Simulation summary

formula, symmetry, functional, n-type Fermi surface complexity factor Nv*K* from HSE06, smallest principal electron effective mass (HSE06) [m_0], "me* (HSE06, heaviest direction) [m_0]", minimum vertical separation between the two lowest conduction bands near the CBM (HSE06) [eV], assured electron complexity factor (HSE06), assured HSE06 electron DOS effective mass [m_0]
Sr3As2O8, No. 166, HSE, 1, 0.41, 0.42, 1.27, 1, 0.41
SrB4O7, No. 31, HSE, 0.9, 1.08, 1.68, 0.25, 0.9, 1.19